| Compound | Symmetry | Case | Method | Remark | Result | experiment |
|---|---|---|---|---|---|---|
| CrCuAl2 | P4/mmm | Ti substituting for Cr, 1 in 8 | r²SCAN | - | electronic density of states near the Fermi level (within about 0.4 eV) 0.466 states/eV per atom; spin polarization P close to the Fermi level 3.13 %; total spin magnetic moment of the cell 17.85 Bohr magnetons; largest atomic spin magnetic moment 2.876 Bohr magnetons | - |
| monoclinic Cd2Mg2S3Se | Cm, monoclinic | neutral Mg vacancy defect (next to 4 S), vs. pure elements, 32 atoms/cell | GGA-PBEsol | doubtful | ΔEf 5.75 eV | - |
| trigonal CeLi2N2 | P-3m1, trigonal | S-on-N substitution, substitution level 1/12 | DD-r2SCANH | - | calculated largest eigenvalue gap in the neighborhood of the Fermi level 1.614 eV; total spin magnetic moment of the cell 1 Bohr magnetons; largest atomic spin magnetic moment 0.334 Bohr magnetons | - |
| ZrRuFeSn | F-43m | (110) surface, 4.4 Å film | r²SCAN | - | electron work function 3.84 eV | - |
| HfTiC2 | R3m | Mn substituting for Ti (site 1 of 4), 25% Mn | r2SCAN+rVV10 | - | electronic density of states near the Fermi level (within about 0.4 eV) 0.145 states/eV per atom; spin polarization P close to the Fermi level 0.93 %; total spin magnetic moment of the cell 2.749 Bohr magnetons; largest atomic spin magnetic moment 2.777 Bohr magnetons | - |
| orthorhombic Ni2Cu2AuZr | Imm2, orthorhombic | - | r²SCAN | doubtful: the average over energy may be far from the value at the Fermi level itself, and can even change the other way | electronic density of states near the Fermi level (within about 0.4 eV) 0.533 states/eV per atom | - |
| NbWMo3 | I4mm | (100) surface, 11.1 Å film | PET-MAD-S 1.6 (machine-learned potential) | - | surface energy σ 3.40 J/m² | - |
| tetragonal Al4Ni | I4/mmm, tetragonal | (110) slab, t_film = 5.9 Å | LDA | doubtful | electronic density of states near the Fermi level (within about 0.2 eV) 0.447 states/eV per atom | - |
| tetragonal Ti2Te | I4/mmm, tetragonal | Pb-on-Ti substitution, substitution level 1/18 | PET-OMat-S (machine-learned potential) | - | substitutional energy 1.86 eV | - |
| rhombohedral GaNb2C | R-3m, rhombohedral | (11-20) slab, t_film = 9.4 Å | mBEEF | doubtful: it includes the strain energy of another functional's geometry | surface energy σ 2.29 J/m² | - |
| Sr2NiTeO6 | I4/m | - | GGA-PBEsol | not the ground state | calculated highest occupied to lowest unoccupied eigenvalue gap 0.174 eV | - |
| Al5NiCo2Ir2 | - | slab model of the (110) surface, t_film ≈ 8 Å, surface ∥ parent {101}_tet | r²SCAN | - | electronic density of states near the Fermi level (within about 0.2 eV) 0.582 states/eV per atom | - |
| orthorhombic SnAg3 | Imm2, orthorhombic | (100) slab, t_film = 9.4 Å | r²SCAN | - | surface energy σ 0.72 J/m² | - |
| Mg2Au3Bi | P4/mmm | (110) surface, 7.1 Å film | r²SCAN | - | surface energy σ 0.67 J/m² | - |
| monoclinic TiZrSeTe3 | Pm, monoclinic | In-on-Ti substitution, substitution level 1/4 | PET-OMAD-S (machine-learned potential) | doubtful: it includes the strain energy of another functional's geometry | substitutional energy 2.24 eV | - |
| B2 MoW | Pm-3m, cubic | - | r2SCAN-L | - | electronic density of states near the Fermi level (within about 0.4 eV) 0.524 states/eV per atom | - |
| tetragonal RbCs3Te2Cl8Br4 | P-4m2, tetragonal | - | HSE | - | mass per unit volume 3.476 g/cm^3; average distance from each atom to its closest neighbor 2.866 Å; lattice constant a 7.722 Å; cell parameter along the c axis 10.76 Å; avg. distance from Cs to its 12 NNs 3.853 Å; avg. distance from Rb to its 12 NNs 3.820 Å | - |
| orthorhombic Cu9Ag | Cmmm, orthorhombic | (100) slab, t_film = 7.3 Å | GGA-PBEsol | doubtful: the k-mesh, or the interpolation on it, may be too coarse | electronic density of states near the Fermi level (within about 0.2 eV) 0.304 states/eV per atom | - |
| tetragonal Bi4Y5Se | I4/m, tetragonal | (100) slab, t_film = 9.7 Å | PET-OMAD-S (machine-learned potential) | - | surface energy σ 0.75 J/m² | - |
| orthorhombic GaMnZr2Hf3Sb2 | Amm2, orthorhombic | - | rev-vdW-DF2 | - | total magnetic moment per atom 0.35 μ_B/atom | - |
| rhombohedral SnLa2MgO6 | R-3, rhombohedral | (11-20) slab, t_film = 11.4 Å | r²SCAN | - | conduction band minimum below the vacuum level 2.96 eV | - |
| cubic AlInZr6 | Pm-3, cubic | neutral In vacancy defect, 32-atom simulation cell | HSE | - | electronic density of states near the Fermi level (within about 0.4 eV) 0.907 states/eV per atom | - |
| Sc5RhPd4 | P4/mmm | (101) surface, 12.8 Å film | HISS | - | electron work function 3.52 eV | - |
| orthorhombic Pb2InI5 | Fmmm, orthorhombic | Zn-on-In substitution, substitution level 1/4 | r²SCAN | - | total spin magnetic moment of the cell 1 Bohr magnetons; largest atomic spin magnetic moment 0.590 Bohr magnetons | - |
| orthorhombic Cu13Pd3 | Amm2, orthorhombic | neutral B at an interstitial site, 32-atom simulation cell | r²SCAN | - | electronic density of states near the Fermi level (within about 0.4 eV) 0.278 states/eV per atom | - |
| tetragonal NiPt4Sr2Si3 | P-4m2, tetragonal | neutral Si vacancy defect (5-fold site), vs. pure elements, 30 atoms/cell | PET-OMat-S (machine-learned potential) | - | ΔEf 1.60 eV | - |
| rhombohedral Ga4P3As | R3m, rhombohedral | neutral Ga vacancy defect (site 5 of 8), vs. pure elements, 48 atoms/cell | GGA-PBEsol | doubtful | ΔEf 4.27 eV | - |
| triclinic AgBaF5 | P-1, triclinic | - | r²SCAN | - | atomic volume 15.7 A^3/atom | - |
| tetragonal ZnPdBaSb2 | P4/nmm, tetragonal | (110) slab, t_film = 7.1 Å | HSE03+SOC | - | electron work function 3.86 eV | - |
| tetragonal Au2SiTe4 | I-42m, tetragonal | (101) slab, t_film = 15.6 Å | vdW-DF3-opt2 | - | electronic density of states near the Fermi level (within about 0.2 eV) 0.610 states/eV per atom | - |
| Cu3Au2 | - | slab model of the (001) surface, thickness ≈ 15 Å, Ag substituted for the outermost Au | HSEsol+SOC | - | calculated VBM–CBM gap 0.00 eV | - |
| Sc2Se3 | R-3 | - | HSE | - | calculated largest eigenvalue gap in the neighborhood of the Fermi level 1.849 eV; calculated highest occupied to lowest unoccupied eigenvalue gap 1.849 eV | Sc2Se3 (Fddd): band gap 2.13 eV |